First-principles data

Compound; Symmetry; System; Method; Remark; Result
α-cristobalite SiO2(101) with 4.9 single silanols per nm²; -; "etch step (*O)2(*S)SiF + HF(g) + NH3(g) → (*O)2SiF2 + *SH + NH3(g) (HF breaking the Si-S back bond, with NH3 as the proton's relay; S in place of one of the site's O neighbours), 1.63 nm² cell"; HSE06-D3(BJ)//r2SCAN+rVV10 with a CCSD(T) cluster correction; r2SCAN+rVV10 missed its lab check on barriers; "transition-state energy relative to the separated reactants -0.33 eV; activation energy of the reverse reaction starting from the adsorbed products 0.51 eV"
non-crystalline In–Ga–Zn oxide with [In]:[Ga]:[Zn] = 1:3:6; -; Zn atom (bonded to 4 O at 1.96 to 2.04 Å), pristine structure from quench run 7; r2SCAN with semicore states; "such values missed their lab check; a learned potential made the glass"; C_Q(⁶⁷Zn) -16.4 MHz
Si2N2O; Cmc2_1; chromium-on-silicon substitution (Cr_Si), μ_tot(q = -3) = 3 μB, μ_tot(q = -4) = 4 μB; DD-r2SCAN; "one charge is never the lowest (negative U); the same atoms are lower as another defect; the spin is unsure; an unsure charge correction"; "trap level E_t − E_v (4-/3-) 6.95 eV; trap depth E_c − E_t (4-/3-) 1.10 eV"
hafnium zirconium oxide (HfZrO4); Pc; zinc-on-hafnium substitution (Zn_Hf), polar o-phase, (001) planes stacked Hf/Zr/Hf/Zr, q = -1, spin state S = 1/2, local symmetry ~C1; HSE; this charge is never the stable one; "spin population summed over all Hf atoms -0.01 electrons; spin population summed over all O atoms 1.03 electrons; spin population summed over all Zn atoms 0.00 electrons; spin population summed over all Zr atoms -0.02 electrons"
bare Cu2O(111); -; "surface Cu atom (bonded to 2 O, and to C and Mo of the adsorbate; 0.8 Å below the adsorbate-free surface's top heavy atom) beside intact adsorbed Mo(CO)6, coverage 0.81 per nm²"; r2SCAN ΔSCF on r2SCAN+rVV10 geometries; "its lab check passed, but had no case like this; another termination may be more stable; the surface is metastable, as it has a lower form; partly dissociated, with a bond stretched by over 18%; includes a rearrangement of the slab; its calibration, in a metal, may not carry over; a bond of the surface opens; less sure for a transition metal in a compound"; BE(Cu 2p3/2) relative to E_vac of the surface prior to adsorption (single-line experimental calibration) 937.53 eV
TaN; P-6m2; free-standing 3.05 nm thick (10-10) film, 24 atomic layers, unlike faces with the top one Ta-terminated; RPBE on rescaled r2SCAN geometries; not checked against measurements; "excess energy with respect to bulk at 0 K 0.112 eV/atom; energy relative to bulk, normalised to the nominal surface area (T = 0 K) 2.51 J m-2"
reaction Rh(EtCp)(chd)* → Rh(cyclo[C(CHCH3)CHCHCHCH])(chd)* + H* on Rh(111) precovered with 7.6 CO per nm²; -; 1.57 nm² cell, chd: 1,3-cyclohexadiene; rev-vdW-DF2; this method missed its lab check on clean surfaces' barriers; "activation energy (E_a) relative to the adsorbed reactant state 0.43 eV; transition-state energy relative to that on the clean surface, both referenced to the gas phase -0.54 eV"
gas-phase reaction CH2CCHCHCHCCH → CHCCHCHCHCCH + H; -; -; CCSD(T)//PBE0-D3(BJ); -; reaction enthalpy at 298 K 342.0 kJ/mol
polar Pca2₁ ZrO2 with cation-site fractions of 6.25% Mg and 6.25% Mo; -; zero pressure, single Zr28Mg2Mo2O64 SQS realization, uniform (no nucleation or domain walls) switching via Pbcm with through-plane O displacement past the cations; GGA-PBEsol; "the same calculation in r2SCAN+rVV10 missed its lab check; real films switch at far lower fields"; "homogeneous-switching coercive field from the path's steepest slope, forward 13.7 MV/cm; E_c (intrinsic, max. path slope, backward) 12.7 MV/cm"
the reaction AlH(N(CH3)2)* → AlH* + N(CH3)2* on Al-terminated D023-ZrAl3(110); -; -; rev-vdW-DF2; this method missed its lab check; activation energy (E_a) relative to the adsorbed reactant state 0.78 eV
rutile TiO2; P4_2/mnm; mercury-on-titanium substitution (Hg_Ti), μ_tot(q = +2) = 0 μB, μ_tot(q = +1) = 1 μB; HSE; "one charge is never the lowest (negative U); depends on the cell's size; the host also self-traps holes; such barriers missed their lab check, and real ones can be far lower"; "classical hole capture barrier at charge +1 from the configuration coordinate diagram 0.00 eV; Marcus barrier for hole capture in charge state +1 0.00 eV"
t-phase HfO2 (space group P42/nmc) with 6.25 cation% Ca and 12.5 cation% Ta; -; zero external stress, random alloy modelled by one Hf26Ta4Ca2O64 SQS; r2SCAN+rVV10; the tetragonal cell is distorted, and is tetragonal only on average; "mean q_B(Ta) 3.02 e; mean q_B(Hf) 2.73 e; mean q_B(Ca) 1.59 e; mean q_B(O) -1.35 e"
adsorbed O2 on a ruthenium (10-15) surface already covered with 1.8 ethylbenzene molecules per square nanometer; -; 1.69 nm² cell, PhEt: ethylbenzene; r2SCAN+rVV10//rev-vdW-DF2; "the same calculation in rev-vdW-DF2 missed its lab check on clean surfaces; an adsorbed state may be short-lived; only a state on top of the layer, and a chemisorbed one may have been missed; it may split as it lands"; adsorption energy ΔE_ads (exothermic negative) -0.30 eV
hydroxylated α-Al2O3(0001) slab bearing 15.3 bridging OH per square nanometer of surface; -; "band of the bend of OH bonded to two Al and Ru (the lower in wavenumber of 2 such; one mode per cell) at the reacting site after the step Ru(dmbd)(CO)3 → Ru(dmbd)(CO)2* + CO (dmbd = 2,3-dimethylbutadiene), in-plane cell area of 1.4 nm²"; GGA-PBEsol; "not checked against measurements; the product may have lower forms"; infrared intensity I_⊥ (per cell, field perpendicular to the surface plane) 0.7 km/mol
amorphous In-Ga-Zn oxide (In:Ga:Zn = 3:2:1); -; "In atom (bonded to 6 O; 3.08 Å from the defect) at an O vacancy (charge +2; the missing O was bonded to 1 Ga and 3 Zn; nearest metals Zn at 2.4 Å, Zn at 2.5 Å, Zn at 2.6 Å, Ga at 2.7 Å and In at 3.1 Å)"; LAK on r2SCAN geometries; "such values missed their lab check, which had only other elements; a learned potential made the glass"; ¹¹⁵In C_Q 289 MHz
surface step Ir(acac)3* → Ir(acac)2* + acac* on a slab of Ir(211) carrying 1.1 preadsorbed acetylacetonate per nm²; -; 1.82 nm² cell, acac: acetylacetonate; harmonic transition-state theory on r2SCAN+rVV10//rev-vdW-DF2; "the same calculation in rev-vdW-DF2 missed its lab check on clean surfaces' barriers; any barrier to entering the layer is left out; DFT didn't follow the whole path; may be too fast, as any rise to the separated fragments isn't counted"; log10(reaction probability per collision from the gas) at 300 °C, site blocking by the layer ignored 0.0